ωB97M-V/SMD//B3LYP-D4 predicts that the first transition state in the aqueous cleavage of the Si-C bond of Si(OH)3-CH(SiH3)2 (a cluster model of SiC or SiCO) by HF (3 further explicit waters, etchant at 1 mol/L, associative path; at this point: Si-F forms) has a Si-C WBO (bond to leaving group) of 0.73, an IAO net charge q(Si) of the central atom of 1.82 e, an IAO charge on the leaving C of -1.30 e and a forming-bond Si–F Wiberg index of 0.20.